Simulation summary

At the r²SCAN+rVV10 level, CdIn4Sb4Se (space group R3m) shows an E_form of -0.3 eV atom⁻¹. At the r2SCAN meta-GGA level, Y3PtGa3Si2 (space group P-62m) shows an E_form of -0.9 eV atom⁻¹. According to r²SCAN+rVV10, Nb(PF6)F4 (space group P-1) has an E_form of -3.1 eV atom⁻¹. At the r2SCAN meta-GGA level, MgZrMoO6 (space group P42nm) shows an E_form of -2.8 eV atom⁻¹. According to r²SCAN+rVV10, BaAgSb2 (space group P4/nmm) has an E_form of -0.6 eV atom⁻¹. According to r2SCAN meta-GGA, Ta4AuC2P (space group P-6m2) has an E_form of -0.7 eV atom⁻¹. At the r2SCAN meta-GGA level, Cu6In (space group R-3) shows an E_form of 0.1 eV atom⁻¹. At the r²SCAN+rVV10 level, Tl3ErSb2S6 (space group C2/m) shows an E_form of -0.8 eV atom⁻¹.